Calculated properties

Cu2S2Se2SiZn in C2 / r2SCAN+rVV10 / shear modulus of elasticity: 34 GPa / tensile modulus: 91 GPa